{"formula": "gaseous InH3(NMe3)", "case": "name: trihydrido(trimethylamine)indium", "xc": "binary-encounter-Bethe (BEB) theory on G0W0 levels//ωB97X-D3(BJ)", "remark": "not checked against measurements", "total electron ionization cross section at 70 eV [Å²]": 17.0, "total electron ionization cross section at 100 eV [Å²]": 16.5, "total electron ionization cross section at 200 eV [Å²]": 13.3, "total electron ionization cross section at 500 eV [Å²]": 7.91, "total electron ionization cross section at 1000 eV [Å²]": 4.84}
{"formula": "gaseous SiCl2(NMe3)", "case": "name: dichloro(trimethylamine)silicon", "xc": "binary-encounter-Bethe (BEB) theory on G0W0 levels//ωB97X-D3(BJ)", "remark": "not checked against measurements", "total electron ionization cross section at 70 eV [Å²]": 22.1, "total electron ionization cross section at 100 eV [Å²]": 21.1, "total electron ionization cross section at 200 eV [Å²]": 16.2, "total electron ionization cross section at 500 eV [Å²]": 9.29, "total electron ionization cross section at 1000 eV [Å²]": 5.57}
{"formula": "gaseous B(NH2)3", "case": "name: triaminoborane", "xc": "binary-encounter-Bethe (BEB) theory on G0W0 levels//ωB97X-D3(BJ)", "remark": "not checked against measurements", "total electron ionization cross section at 70 eV [Å²]": 10.4, "total electron ionization cross section at 100 eV [Å²]": 10.2, "total electron ionization cross section at 200 eV [Å²]": 8.21, "total electron ionization cross section at 500 eV [Å²]": 4.87, "total electron ionization cross section at 1000 eV [Å²]": 2.96}
{"formula": "gaseous HfBr(NMe2)3", "case": "name: bromotris(dimethylamido)hafnium", "xc": "binary-encounter-Bethe (BEB) theory on G0W0 levels//ωB97X-D3(BJ)", "remark": "not checked against measurements", "total electron ionization cross section at 70 eV [Å²]": 35.3, "total electron ionization cross section at 100 eV [Å²]": 34.0, "total electron ionization cross section at 200 eV [Å²]": 26.6, "total electron ionization cross section at 500 eV [Å²]": 15.4, "total electron ionization cross section at 1000 eV [Å²]": 9.31}
{"formula": "gaseous CCl2I", "case": "name: dichloroiodomethyl radical", "xc": "binary-encounter-Bethe (BEB) theory on G0W0 levels//ωB97X-D3(BJ)", "remark": "not checked against measurements", "total electron ionization cross section at 70 eV [Å²]": 14.0, "total electron ionization cross section at 100 eV [Å²]": 13.1, "total electron ionization cross section at 200 eV [Å²]": 9.92, "total electron ionization cross section at 500 eV [Å²]": 5.59, "total electron ionization cross section at 1000 eV [Å²]": 3.33}
{"formula": "gaseous Pt(C2H4)(CO)2", "case": "name: dicarbonyl(ethylene)platinum", "xc": "binary-encounter-Bethe (BEB) theory on G0W0 levels//ωB97X-D3(BJ)", "remark": "not checked against measurements", "total electron ionization cross section at 70 eV [Å²]": 18.5, "total electron ionization cross section at 100 eV [Å²]": 18.3, "total electron ionization cross section at 200 eV [Å²]": 15.0, "total electron ionization cross section at 500 eV [Å²]": 9.03, "total electron ionization cross section at 1000 eV [Å²]": 5.54}
{"formula": "gaseous Sc(iPr)Cl2", "case": "name: dichloro(isopropyl)scandium", "xc": "binary-encounter-Bethe (BEB) theory on G0W0 levels//ωB97X-D3(BJ)", "remark": "not checked against measurements", "total electron ionization cross section at 70 eV [Å²]": 19.6, "total electron ionization cross section at 100 eV [Å²]": 18.8, "total electron ionization cross section at 200 eV [Å²]": 14.6, "total electron ionization cross section at 500 eV [Å²]": 8.46, "total electron ionization cross section at 1000 eV [Å²]": 5.09}
{"formula": "gaseous VCl3(OEt)", "case": "name: trichloro(ethoxo)vanadium", "xc": "binary-encounter-Bethe (BEB) theory on G0W0 levels//ωB97X-D3(BJ)", "remark": "not checked against measurements", "total electron ionization cross section at 70 eV [Å²]": 20.7, "total electron ionization cross section at 100 eV [Å²]": 20.3, "total electron ionization cross section at 200 eV [Å²]": 16.2, "total electron ionization cross section at 500 eV [Å²]": 9.59, "total electron ionization cross section at 1000 eV [Å²]": 5.83}
{"formula": "gaseous Te(vinyl)", "case": "name: vinyltellurium", "xc": "binary-encounter-Bethe (BEB) theory on G0W0 levels//ωB97X-D3(BJ)", "remark": "not checked against measurements", "total electron ionization cross section at 70 eV [Å²]": 10.9, "total electron ionization cross section at 100 eV [Å²]": 10.1, "total electron ionization cross section at 200 eV [Å²]": 7.48, "total electron ionization cross section at 500 eV [Å²]": 4.17, "total electron ionization cross section at 1000 eV [Å²]": 2.48}
{"formula": "gaseous TaO(NH2)3", "case": "name: triamidooxotantalum", "xc": "binary-encounter-Bethe (BEB) theory on G0W0 levels//ωB97X-D3(BJ)", "remark": "not checked against measurements", "total electron ionization cross section at 70 eV [Å²]": 15.1, "total electron ionization cross section at 100 eV [Å²]": 14.9, "total electron ionization cross section at 200 eV [Å²]": 12.1, "total electron ionization cross section at 500 eV [Å²]": 7.25, "total electron ionization cross section at 1000 eV [Å²]": 4.43}
{"formula": "gaseous ReCl2", "case": "name: rhenium dichloride", "xc": "binary-encounter-Bethe (BEB) theory on G0W0 levels//ωB97X-D3(BJ)", "remark": "not checked against measurements", "total electron ionization cross section at 70 eV [Å²]": 12.8, "total electron ionization cross section at 100 eV [Å²]": 12.2, "total electron ionization cross section at 200 eV [Å²]": 9.45, "total electron ionization cross section at 500 eV [Å²]": 5.45, "total electron ionization cross section at 1000 eV [Å²]": 3.28}
{"formula": "gaseous GaCl2(NHtBu)", "case": "name: (tert-butylamido)dichlorogallium", "xc": "binary-encounter-Bethe (BEB) theory on G0W0 levels//ωB97X-D3(BJ)", "remark": "not checked against measurements", "total electron ionization cross section at 70 eV [Å²]": 23.0, "total electron ionization cross section at 100 eV [Å²]": 22.4, "total electron ionization cross section at 200 eV [Å²]": 17.9, "total electron ionization cross section at 500 eV [Å²]": 10.7, "total electron ionization cross section at 1000 eV [Å²]": 6.58}